Calculated properties

Q: What does r2SCAN+U+rVV10 give for Rb3Mo2HBr8 (space group Cm)?
A: The formation energy per atom is -1.28 eV/atom.

Task: estimate the DFT-PBE result for rhodium iridium silicide (Rh2Ir3Si3) (space group P-3m1) (ISPIN = 1).
Answer: formation energy per atom -0.62 eV/atom

Q: What does DFT (r2SCAN) give for MgAuIn (space group P-62m)?
A: The formation energy per atom is -0.42 eV/atom.

Task: estimate the hybrid DFT (HSE06) result for Li2MgCdSb2 (space group P-4m2).
Answer: formation energy per atom -0.57 eV/atom

Q: What does r2SCAN+rVV10 give for CrSO4 (space group C2/c)?
A: The formation energy per atom is -1.67 eV/atom.

Q: What does DFT (r2SCAN) give for KSb(AsO4)2 (space group R-3)?
A: The formation energy per atom is -1.52 eV/atom.

Task: estimate the vdW-DF-cx result for lutetium silver telluride (LuAgTe2) (space group P3m1).
Answer: formation energy per atom -0.77 eV/atom

Q: What does DFT (r2SCAN) give for Mg3B2 (space group P63/mmc)?
A: The formation energy per atom is -0.09 eV/atom.

Task: estimate the DFT (r2SCAN) result for sodium hafnium oxide (Na2HfO3) (space group C2/c).
Answer: formation energy per atom -2.85 eV/atom

Q: What does DFT-PBE give for diopside (CaMgSi2O6) (space group C2/c) (no spin)?
A: The formation energy per atom is -2.91 eV/atom.
When CaMgSi2O6 (diopside, C2/c) is measured, the formation enthalpy is -3206.2 kJ/mol (298 K).

Q: What does DFT (r2SCAN) give for Ba3FeNbO7 (space group I4mm)?
A: The formation energy per atom is -2.85 eV/atom.

Q: What does r2SCAN+rVV10 give for ordered Cs0.5Rb0.5F (space group Fm-3m)?
A: The formation energy per atom is -2.86 eV/atom.